InAgNaBr6 in P312 by HSE06 → computed bandgap E_g for a single spin orientation 3.16 eV
Co6Bi4O19 in R3 by HSE06 → computed bandgap E_g for a single spin orientation 2.51 eV
full-Heusler FeCo2Si by HSE06 → computed bandgap E_g for a single spin orientation 1.97 eV
TlNiCrS3 in P21/m by HSE06 → computed bandgap E_g for a single spin orientation 2.08 eV
Np3Cs7O6Cl12 in I-43d by HSE06 → computed bandgap E_g for a single spin orientation 3.77 eV
Mn3IBr7 in Cm by HSE06 → computed bandgap E_g for a single spin orientation 3.91 eV
Mn3TeS8 in R-3m by HSE06 → computed bandgap E_g for a single spin orientation 1.57 eV
Rb3KO6 in C2/c by HSE06 → computed bandgap E_g for a single spin orientation 4.81 eV